{"formula": "face-centered cubic Al", "case": "Mn_Al center", "xc": "GGA-PBEsol", "remark": "it may have changed its form; this method missed its lab check", "ΔEf at -2% biaxial strain in the (111) plane [meV]": -120}